Calculated properties

zinc-blende Si0.5Ge0.5 in F-43m, C–H defect pair (C_Si–H_i), an ordered alloy, net spin 0 μB at charge +1 and 1 μB at charge 0; DFT-HSE06 (remark: the same atoms are lower as another defect; other motions may carry the capture; such barriers missed their lab check, and real ones can be far lower); Eb (Marcus), electron capture, q = +1 1.51 eV
diamond cubic Si in Fd-3m, Ge–Fe defect pair (Ge_Si–Fe_i), net spin 3 μB at charge +1 and 2 μB at charge 0; DFT-r2SCAN (remark: the pair isn't bound at some charges; such barriers missed their lab check, and real ones can be far lower); Eb (Marcus), electron capture, q = +1 0.86 eV; activation barrier for capture of a hole at charge 0, Marcus model 0.03 eV
tetragonal SrTiO3 in I4/mcm, Rh on Ti's site, net spin 3 μB at charge +2 and 2 μB at charge +1; HISS (remark: depends on the cell's size; may include a distortion of the host itself; such barriers missed their lab check, and real ones can be far lower); Eb (Marcus), electron capture, q = +2 2.01 eV; classical barrier to hole trapping by the defect in charge state +1, from configuration-coordinate curves 0.02 eV; activation barrier for capture of a hole at charge +1, Marcus model 0.03 eV
rutile TiO2 in P42/mnm, substitutional Cu on the Ti site, net spin 1 μB at charge -2 and 0 μB at charge -3; DFT-HSE06 (remark: the carrier changes its orbital on the way; depends on the cell's size; the host also self-traps holes; such barriers missed their lab check, and real ones can be far lower); activation barrier for capture of a hole at charge -3, Marcus model 1.55 eV
wurtzite ZnO, Ag–vacancy defect pair (Ag_Zn–V_Zn), net spin 1 μB at charge 0 and 0 μB at charge -1; DFT-r2SCAN (remark: depends on the cell's size; such barriers missed their lab check, and real ones can be far lower); Eb (Marcus), electron capture, q = 0 0.84 eV; classical barrier to hole trapping by the defect in charge state -1, from configuration-coordinate curves 0.01 eV; activation barrier for capture of a hole at charge -1, Marcus model 0.01 eV
cubic ZnS, substitutional Au on the Zn site, net spin 2 μB at charge +1 and 1 μB at charge 0; DD-r2SCAN (remark: such barriers missed their lab check, and real ones can be far lower); activation barrier for capture of a hole at charge 0, Marcus model 0.03 eV
4H-SiC, Mg–Si defect pair (Mg_Si–Si_C), on the hexagonal site of Si and the quasi-cubic site of C, net spin 1 μB at charge +1 and 0 μB at charge 0, in a metastable form at charge 0; HISS (remark: it has rearranged away from the named sites; one charge is never the lowest (negative U); other motions may carry the capture; the carrier moves to other atoms on the way, and a lower barrier may exist; such barriers missed their lab check, and real ones can be far lower); activation barrier for capture of a hole at charge 0, Marcus model 0.02 eV
diamond (C), substitutional Ag impurity, net spin 1 μB at charge +2 and 2 μB at charge +1; DD-r2SCAN (remark: the spin is unsure; the carrier changes its orbital on the way; such barriers missed their lab check, and real ones can be far lower); activation barrier for capture of a hole at charge +1, Marcus model 0.11 eV
monoclinic HfO2 in P21/c, Mg on Hf's site next to interstitial H, net spin 1 μB at charge -2 and 0 μB at charge -3, in a metastable form at charge -2; DD-r2SCAN (remark: one charge is never the lowest (negative U); the pair isn't bound at some charges; one vibration describes it poorly; the carrier changes its orbital on the way; such barriers missed their lab check, and real ones can be far lower); Eb (Marcus), electron capture, q = -2 0.01 eV
low quartz (SiO2), C–Li defect pair (C_O–Li_i), net spin 1 μB at charge +2 and 2 μB at charge +1, in a metastable form at charge +2; DFT-r2SCAN (remark: one charge is never the lowest (negative U); it has rearranged away from the named sites; the pair isn't bound at some charges; one vibration describes it poorly; from an extrapolated curve; such barriers missed their lab check, and real ones can be far lower); activation barrier for capture of a hole at charge +1, Marcus model 0.27 eV
zinc-blende GaP, substitutional Ag on the Ga site, net spin 2 μB at charge 0 and 1 μB at charge -1; DFT-HSE06 (remark: the spin is unsure; such barriers missed their lab check, and real ones can be far lower); activation barrier for capture of a hole at charge -1, Marcus model 0.22 eV
sinoite (Si2N2O), substitutional Sb on the Si site, net spin 0 μB at charge +1 and 1 μB at charge 0; DD-r2SCAN (remark: other motions may carry the capture; such barriers missed their lab check, and real ones can be far lower); Eb (Marcus), electron capture, q = +1 0.57 eV
monoclinic ZrO2 in P21/c, Zn on Zr's site, net spin 0 μB at charge 0 and 1 μB at charge -1; HISS (remark: one charge is never the lowest (negative U); one vibration describes it poorly; the host also self-traps holes; from an extrapolated curve; such barriers missed their lab check, and real ones can be far lower); activation barrier for capture of a hole at charge -1, Marcus model 0.25 eV
beta-Si3N4 in P63/m, O on N's site next to a vacancy of N, on the N site with 3 Si neighbours at a mean 1.73 Å and the N site with 3 Si neighbours at a mean 1.74 Å, net spin 0 μB at charge +2 and 1 μB at charge +1, in a metastable form at charge +1; DFT-HSE06 (remark: one charge is never the lowest (negative U); the pair isn't bound at some charges; such barriers missed their lab check, and real ones can be far lower); Eb (Marcus), electron capture, q = +2 0.84 eV; classical barrier to hole trapping by the defect in charge state +1, from configuration-coordinate curves 1.53 eV; activation barrier for capture of a hole at charge +1, Marcus model 1.30 eV
wurtzite GaN in P63mc, B–Li defect pair (B_Ga–Li_Ga), net spin 1 μB at charge -1 and 0 μB at charge -2; DFT-r2SCAN (remark: from an extrapolated curve; such barriers missed their lab check, and real ones can be far lower); Eb (Marcus), electron capture, q = -1 0.36 eV; classical barrier to hole trapping by the defect in charge state -2, from configuration-coordinate curves 0.17 eV; activation barrier for capture of a hole at charge -2, Marcus model 0.04 eV
diamond-cubic Ge, vacancy–H defect pair (V_Ge–H_i), net spin 1 μB at charge -2 and 0 μB at charge -3; HISS (remark: from an extrapolated curve; such barriers missed their lab check, and real ones can be far lower); Eb (Marcus), electron capture, q = -2 0.01 eV; activation barrier for capture of a hole at charge -3, Marcus model 0.66 eV